We ran r²SCAN on the yttrium titanium oxide Y$_{2}$Ti$_{4}$O$_{11}$ (space group C2/c) and found that its elastic constant (C11) is 162 GPa, its elastic constant (C12) is 115 GPa, its elastic constant (C13) is 104 GPa, its elastic constant (C22) is 325 GPa, its elastic constant (C23) is 118 GPa and its elastic constant (C33) is 241 GPa.
When intermetallic RhAu$_{2}$Zn$_{3}$ (space group P4/mmm) is calculated with r²SCAN, the elastic constant (C11) is 185 GPa, the elastic constant (C12) is 135 GPa, the elastic constant (C13) is 134 GPa, the elastic constant (C33) is 169 GPa, the elastic constant (C44) is 57.1 GPa and the elastic constant (C66) is 67.3 GPa.
We ran r2SCAN+rVV10 on intermetallic Ba$_{2}$AgBi (space group Fm-3m) and found that its elastic constant (C11) is 58.1 GPa, its elastic constant (C12) is 17.7 GPa and its elastic constant (C44) is 16.7 GPa.
When RhYF₇ (space group #14) is calculated with r²SCAN, the elastic constant (C11) is 101 GPa, the elastic constant (C12) is 29.1 GPa, the elastic constant (C13) is 46.5 GPa, the elastic constant (C22) is 71.8 GPa, the elastic constant (C23) is 45.0 GPa and the elastic constant (C33) is 104 GPa.
We ran r²SCAN on Ba6PtCuAu2 (space group R3) and found that its elastic constant (C15) is -0.5 GPa.
We ran r²SCAN on HfZr$_{2}$IrCu$_{2}$Al$_{3}$ (space group Amm2) and found that its elastic constant (C11) is 201 GPa, its elastic constant (C12) is 124 GPa, its elastic constant (C13) is 115 GPa, its elastic constant (C22) is 227 GPa, its elastic constant (C23) is 91.6 GPa and its elastic constant (C33) is 227 GPa.
When the yttrium vanadium oxide YVO$_{3}$ (space group C2/c) is calculated with r2SCAN+U, the elastic constant (C44) is 85.6 GPa, the elastic constant (C55) is 75.6 GPa, the elastic constant (C66) is 54.7 GPa, the elastic constant (C15) is 12.1 GPa, the elastic constant (C25) is 6.7 GPa and the elastic constant (C35) is 38.7 GPa.
We ran r2SCAN+rVV10 on La2AsTe (space group R-3m) and found that its elastic constant (C11) is 113 GPa, its elastic constant (C12) is 33.8 GPa, its elastic constant (C13) is 50.8 GPa, its elastic constant (C33) is 95.6 GPa, its elastic constant (C44) is 54.4 GPa and its elastic constant (C14) is 23.0 GPa.
When the indium tin sulfide In$_{4}$SnS$_{8}$ (space group R3m) is calculated with r²SCAN, the elastic constant (C11) is 92.7 GPa, the elastic constant (C12) is 39.9 GPa, the elastic constant (C13) is 33.0 GPa, the elastic constant (C33) is 106 GPa, the elastic constant (C44) is 19.7 GPa and the elastic constant (C14) is 11.2 GPa.
When Nd2BiN (space group P4/nmm) is calculated with r2SCAN+rVV10, the elastic constant (C11) is 114 GPa, the elastic constant (C12) is 90.3 GPa, the elastic constant (C13) is 24.5 GPa, the elastic constant (C33) is 126 GPa, the elastic constant (C44) is 12.8 GPa and the elastic constant (C66) is 75.5 GPa.
When the terbium osmium oxide Tb$_{3}$OsO$_{7}$ (space group Cmcm) is calculated with r²SCAN, the elastic constant (C11) is 302 GPa, the elastic constant (C12) is 112 GPa, the elastic constant (C13) is 128 GPa, the elastic constant (C22) is 217 GPa, the elastic constant (C23) is 64.3 GPa and the elastic constant (C33) is 327 GPa.
When the niobium gold carbide Nb$_{3}$AuC (space group Cmcm) is calculated with r²SCAN, the elastic constant (C44) is 37.2 GPa, the elastic constant (C55) is 64.2 GPa and the elastic constant (C66) is 107 GPa.
We ran r²SCAN on the copper platinum sulfide CuPtS$_{2}$ (space group Pmna) and found that its elastic constant (C11) is 251 GPa, its elastic constant (C12) is 86.6 GPa, its elastic constant (C13) is 94.6 GPa, its elastic constant (C22) is 102 GPa, its elastic constant (C23) is 92.0 GPa and its elastic constant (C33) is 118 GPa.
When intermetallic MnCo$_{3}$ (space group P4/mmm) is calculated with r²SCAN, the elastic constant (C11) is 257 GPa, the elastic constant (C12) is 130 GPa, the elastic constant (C13) is 138 GPa, the elastic constant (C33) is 250 GPa, the elastic constant (C44) is 149 GPa and the elastic constant (C66) is 149 GPa.
We ran r²SCAN on intermetallic TaW$_{3}$ (space group P2/m) and found that its elastic constant (C44) is 131 GPa, its elastic constant (C55) is 140 GPa, its elastic constant (C66) is 138 GPa, its elastic constant (C15) is 2.2 GPa, its elastic constant (C25) is 15.3 GPa and its elastic constant (C35) is -14.7 GPa.
We ran r2SCAN+rVV10 on K2SnS3 (space group P-1) and found that its elastic constant (C45) is -0.9 GPa, its elastic constant (C46) is -1.3 GPa and its elastic constant (C56) is -0.4 GPa.
When La4GaTe2Se (space group P2/m) is calculated with r2SCAN+rVV10, the elastic constant (C44) is 49.0 GPa, the elastic constant (C55) is 48.7 GPa, the elastic constant (C66) is 34.2 GPa, the elastic constant (C15) is -20.8 GPa, the elastic constant (C25) is 21.7 GPa and the elastic constant (C35) is 0.5 GPa.
We ran r²SCAN on intermetallic Sr$_{3}$In$_{2}$Ga$_{2}$ (space group C2/m) and found that its elastic constant (C46) is 2.6 GPa.
When intermetallic Ti$_{3}$V$_{3}$Pt$_{2}$ (space group R32) is calculated with r²SCAN, the elastic constant (C11) is 311 GPa, the elastic constant (C12) is 121 GPa, the elastic constant (C13) is 124 GPa, the elastic constant (C33) is 297 GPa, the elastic constant (C44) is 101 GPa and the elastic constant (C14) is 8.5 GPa.
We ran r²SCAN on the titanium copper arsenide TiCuAs$_{2}$ (space group P4/nmm) and found that its elastic constant (C11) is 192 GPa, its elastic constant (C12) is 88.0 GPa, its elastic constant (C13) is 80.1 GPa, its elastic constant (C33) is 162 GPa, its elastic constant (C44) is 46.9 GPa and its elastic constant (C66) is 60.6 GPa.
When Ru₂TbCP (space group #63) is calculated with r²SCAN, the elastic constant (C11) is 279 GPa, the elastic constant (C12) is 154 GPa, the elastic constant (C13) is 134 GPa, the elastic constant (C22) is 383 GPa, the elastic constant (C23) is 135 GPa and the elastic constant (C33) is 357 GPa.
When the calcium silver germanide Ca$_{5}$Ag$_{2}$Ge (space group I4/mcm) is calculated with r²SCAN, the elastic constant (C11) is 63.2 GPa, the elastic constant (C12) is 22.1 GPa, the elastic constant (C13) is 29.2 GPa, the elastic constant (C33) is 38.9 GPa, the elastic constant (C44) is 21.8 GPa and the elastic constant (C66) is 20.4 GPa.
When BaRhIrSi2 (space group I-4m2) is calculated with r²SCAN, the elastic constant (C11) is 207 GPa, the elastic constant (C12) is 82.6 GPa, the elastic constant (C13) is 45.9 GPa, the elastic constant (C33) is 73.9 GPa, the elastic constant (C44) is 52.9 GPa and the elastic constant (C66) is 101 GPa.
When the scandium copper silicide Sc$_{2}$CuSi (space group P2$_{1}$/m) is calculated with r²SCAN, the elastic constant (C44) is 77.9 GPa, the elastic constant (C55) is 44.8 GPa, the elastic constant (C66) is 76.4 GPa, the elastic constant (C15) is 0.6 GPa, the elastic constant (C25) is -7.2 GPa and the elastic constant (C35) is 18.4 GPa.